Task: estimate the r2SCAN+rVV10 on rev-vdW-DF2 geometries result for an ordered monolayer of the thiol C11H25NS (R-SH → RS* + ½ H2, R = 11-aminoundecyl) on bare (111)-oriented nickel surface (3.85 molecules per nm², 1 per cell) (remark: not checked against measurements).
Answer: monolayer formation energy per molecule from the uncoated substrate and the vapor (negative values favorable) -2.75 eV and bare-substrate work function 5.00 eV

Q: What does optB88-vdW on rev-vdW-DF2 geometries give for an ordered monolayer of the carboxylic acid C13H26O2 (R-COOH → RCOO* + H*, R = dodecyl, H* on a surface anion) on bare w-ZnO(10$\bar{1}$0) (4.47 molecules per nm², 3 per cell) (remark: not checked against measurements)?
A: The monolayer formation energy per molecule from the uncoated substrate and the vapor (negative values favorable) is -3.42 eV.

Task: estimate the r2SCAN+rVV10 on rev-vdW-DF2 geometries result for an ordered monolayer of the phosphonic acid C12H24F3O3P (R-PO(OH)2 → RPO3H* + ½ H2, R = 12,12,12-trifluorododecyl) on unmodified RuAl (110) surface (3.99 molecules per nm², 1 per cell) (remark: not checked against measurements; r2SCAN+rVV10's magnetism here may be an artefact).
Answer: monolayer formation energy per molecule from the uncoated substrate and the vapor (negative values favorable) -2.97 eV and bare-substrate work function 4.81 eV

Q: What does BEEF-vdW on rev-vdW-DF2 geometries give for an ordered monolayer of the alcohol C18H38O (R-OH → RO* + H*, R = octadecyl, H* on a surface anion) on unmodified MgO (100) surface (4.55 molecules per nm², 2 per cell) (remark: not checked against measurements; protons moved, so the layer isn't quite the equation's product)?
A: The monolayer formation energy per molecule from the uncoated substrate and the vapor (negative values favorable) is -1.71 eV.